Calculated properties

Formula, Space group, Theory, Result
nickel osmium fluoride NiOsF6, "R-3, rhombohedral", r2SCAN+U, Vzz at the Os nucleus 44.0 ×10²¹ V/m²; Os quadrupolar asymmetry parameter ηQ 0.08
La-Ir-Sn compound LaIr2Sn2, "I4/mmm, tetragonal", r²SCAN, Vzz at the Ir nucleus -6.38 ×10²¹ V/m²; Ir quadrupolar asymmetry parameter ηQ 0.00
Y-Mg-Pt-Al compound Y3Mg3Pt2Al, "P-62m, hexagonal", r²SCAN, Vzz at the Pt nucleus 19.7 ×10²¹ V/m²; Pt quadrupolar asymmetry parameter ηQ 0.00
Fe-Pd-Pt compound FePdPt, "C2/c, monoclinic", r²SCAN, Vzz at the Pt nucleus 5.30 ×10²¹ V/m²; Pt quadrupolar asymmetry parameter ηQ 0.98
Sc8IrAu2, C2/m, r²SCAN, Vzz at the Ir nucleus -14.2 ×10²¹ V/m²; Ir quadrupolar asymmetry parameter ηQ 0.14; Ir NQCC (absolute value) 280 MHz; highest nuclear quadrupole resonance frequency of iridium 141 MHz; Vzz at the Au nucleus -19.4 ×10²¹ V/m²; Au quadrupolar asymmetry parameter ηQ 0.51
AuAlBi, P4/nmm, r²SCAN, Vzz at the Au nucleus -1.55 ×10²¹ V/m²; Au quadrupolar asymmetry parameter ηQ 0.00; Au NQCC (absolute value) 20.5 MHz; highest nuclear quadrupole resonance frequency of gold 10.2 MHz
La8RhPd2, C2/m, r²SCAN, Vzz at the Rh nucleus -9.74 ×10²¹ V/m²; Rh quadrupolar asymmetry parameter ηQ 0.39; Vzz at the Pd nucleus 9.39 ×10²¹ V/m²; Pd quadrupolar asymmetry parameter ηQ 0.42; Pd NQCC (absolute value) 150 MHz; highest nuclear quadrupole resonance frequency of palladium 43.6 MHz
Hf-Pt-Au-Zn compound Hf3Pt2AuZn3, "P-62m, hexagonal", r²SCAN, Vzz at the Au nucleus 21.2 ×10²¹ V/m²; Au quadrupolar asymmetry parameter ηQ 0.00; Au NQCC (absolute value) 280 MHz; highest nuclear quadrupole resonance frequency of gold 140 MHz
Ba2Ca4Ni, I4/mmm, r²SCAN, Vzz at the Ba nucleus -0.12 ×10²¹ V/m²; Ba quadrupolar asymmetry parameter ηQ 0.00; Ba NQCC (absolute value) 0.681 MHz; highest nuclear quadrupole resonance frequency of barium 0.340 MHz
Ir, "R-3m, rhombohedral", r²SCAN, Vzz at the Ir nucleus -0.88 ×10²¹ V/m²; Ir quadrupolar asymmetry parameter ηQ 0.00; Ir NQCC (absolute value) 17.3 MHz; highest nuclear quadrupole resonance frequency of iridium 8.66 MHz
silver osmium fluoride AgOs2F12, "P-1, triclinic", r2SCAN+rVV10, Vzz at the Os nucleus -6.40 ×10²¹ V/m²; Os quadrupolar asymmetry parameter ηQ 0.76; Os NQCC (absolute value) 133 MHz; highest nuclear quadrupole resonance frequency of osmium 72.6 MHz
Ca-Ir-Pd-Ga compound CaIrPdGa2, "P4/nmm, tetragonal", r²SCAN, Vzz at the Ir nucleus -11.7 ×10²¹ V/m²; Ir quadrupolar asymmetry parameter ηQ 0.00
YMgIr4, F-43m, r²SCAN, Vzz at the Ir nucleus -20.2 ×10²¹ V/m²; Ir quadrupolar asymmetry parameter ηQ 0.00; Ir NQCC (absolute value) 398 MHz; highest nuclear quadrupole resonance frequency of iridium 199 MHz
IrPCl2, "P3m1, trigonal", r2SCAN+rVV10, Vzz at the Ir nucleus -5.57 ×10²¹ V/m²; Ir quadrupolar asymmetry parameter ηQ 0.00; Ir NQCC (absolute value) 110 MHz; highest nuclear quadrupole resonance frequency of iridium 55.0 MHz
Sr-Pt compound SrPt, "Cmcm, orthorhombic", r²SCAN, Vzz at the Pt nucleus 20.2 ×10²¹ V/m²; Pt quadrupolar asymmetry parameter ηQ 0.43
Nb3IrN, Cmcm, r²SCAN, Vzz at the Ir nucleus 28.4 ×10²¹ V/m²; Ir quadrupolar asymmetry parameter ηQ 0.62; Ir NQCC (absolute value) 560 MHz; highest nuclear quadrupole resonance frequency of iridium 297 MHz
Pt-Ag-Bi compound Pt4AgBi, "F-43m, cubic", r²SCAN, Vzz at the Pt nucleus -23.1 ×10²¹ V/m²; Pt quadrupolar asymmetry parameter ηQ 0.00
Ti-Nb-Rh-Au compound TiNbRhAu, "P4mm, tetragonal", r²SCAN, Vzz at the Au nucleus -14.3 ×10²¹ V/m²; Au quadrupolar asymmetry parameter ηQ 0.00
Ca-La-Ir compound CaLa2Ir9, "R-3m, rhombohedral", r²SCAN, Vzz at the La nucleus 1.27 ×10²¹ V/m²
Y3Pt, Pnma, r²SCAN, Vzz at the Pt nucleus 31.0 ×10²¹ V/m²; Pt quadrupolar asymmetry parameter ηQ 0.58
Rb8Au3OBr3, "R-3m, rhombohedral", r2SCAN+rVV10, Vzz at the Au nucleus -2.74 ×10²¹ V/m²; Au quadrupolar asymmetry parameter ηQ 0.92; Au NQCC (absolute value) 36.2 MHz; highest nuclear quadrupole resonance frequency of gold 20.5 MHz
zirconium gold phosphide Zr2AuP, "R-3m, rhombohedral", r²SCAN, Vzz at the Au nucleus -27.4 ×10²¹ V/m²; Au quadrupolar asymmetry parameter ηQ 0.00
Ba7In2P, C2/c, r²SCAN, Vzz at the In nucleus -2.94 ×10²¹ V/m²; In quadrupolar asymmetry parameter ηQ 0.94; In NQCC (absolute value) 54.9 MHz; highest nuclear quadrupole resonance frequency of indium 8.47 MHz; Vzz at the P nucleus 3.30 ×10²¹ V/m²; P quadrupolar asymmetry parameter ηQ 0.45
Y-Pd-Pt compound Y4Pd3Pt, "Pmm2, orthorhombic", r²SCAN, Vzz at the Pt nucleus -17.4 ×10²¹ V/m²; Pt quadrupolar asymmetry parameter ηQ 0.31